## a-InGaZnO4 model prepared by cooling at 3 K/ps, Zn atom (bonded to 4 O; 3.51 Å from the defect) at an O vacancy holding one H (charge +1; as H on metal; the missing O was bonded to 1 Ga and 3 Zn; nearest metals Ga at 1.8 Å, Zn at 1.9 Å, Zn at 2.9 Å, Zn at 3.1 Å and Ga at 3.3 Å)
HSE06 on r²SCAN geometries results
remark: such values missed their lab check; a learned potential made the glass; includes a lasting rearrangement of the glass; the sign means little, as η is near 1
⁶⁷Zn C_Q: 17.1 MHz

## amorphous SiO2 slab terminated with OH at an areal density of 4.1 nm⁻², etch step (*O)3SiCl + Cl2(g) → (*O)2SiCl2 + *OCl (Cl2 breaking the Si-O back bond), initial coordination shell of the reacting Si: 3 O at 1.61, 1.63 and 1.64 Å plus 1 Cl at 2.01 Å, scissile bond 1.64 Å, supercell area 1.45 nm²
r²SCAN+rVV10 results
remark: not checked against measurements; one patch of a glass that a learned potential made; one site of one small amorphous model; the surface is metastable, as it has a lower form
adsorption energy E_ads before reaction (negative = exothermic): -0.46 eV
reaction energy ΔE_r (product relative to isolated reactants): 0.35 eV
energy change on forming the product from the separated reactants at the most favourable site identified: -0.20 eV